Calculated properties

We ran PBE0 on Cs2LiCrBr6 (P-3m1) (spins up-up-down) and found that its computed energy gap is 3.90 eV. When Al₂Ni₂RhCu (Amm2, No. 38) is calculated with DFT-HSE06, the computed energy gap is 0.00 eV. We ran GFN1-xTB (tight binding) on ordered Si₀.₁₂₅Ge₀.₈₇₅ (P4̄m2, No. 115) (at 4.5 GPa) (remark: doubtful: the gap is so narrow that the bands may be crossed or inverted) and found that its computed energy gap is 0.07 eV. When TaSrSb₂ (R3̄m, No. 166) is calculated with DFT-PBEsol, the computed energy gap is 0.00 eV. We ran DFT-HSE06 on Pt₅Ni₃Si₄ (I4̄2m, No. 121) (I-42m order with 42% unlike pairs) and found that its computed energy gap is 0.00 eV. We ran HSEsol on zincblende mercury(II) selenide (on the lattice of CdSe) and found that its computed energy gap is 0.00 eV. In experiments on unstrained HgSe (F-43m), the band gap is 0.0 eV (zero-gap material). We ran r2SCAN+rVV10 on CaPdO3 (P63mc) and found that its computed energy gap is 1.81 eV. We ran TASK on carbon diselenide (Cmce, No. 64) (at 4 GPa) and found that its computed energy gap is 1.67 eV. We ran DFT-HSE06 on PtTiS₂Se₂ (P3̄m1, No. 164) (-0.75% biaxial strain in the (11-20) plane) and found that its computed energy gap is 0.26 eV. We ran DFT-PBEsol on CuCaO₂ (P2₁/m, No. 11) (at 6 GPa) and found that its computed energy gap is 0.00 eV. In experiments on CuCaO2 (P4/mmm) at ambient pressure, the band gap is 1.5 eV. When Rb2Ag2HfSe4 (C222) (on the lattice of Rb2Ag2HfS4) is calculated with evGW0@PBEsol, the computed energy gap is 2.87 eV. We ran DFT-HSE06 on delafossite CuYO₂ (R3̄m, No. 166) and found that its computed energy gap is 3.98 eV. Experiment gives CuYO2 (phase not stated) an optical gap of 3.5 eV.